First-principles data

compound, space group, method, theoretical direct band gap [eV]
half-Heusler LiBeN, -, HSE06, 6.62
KSnAs, P-43m, HSE06, 1.28
MnFeOF5, P1, r2SCAN+rVV10, 1.96
MgCN2 (magnesium carbodiimide), R-3m, HSE06, 5.94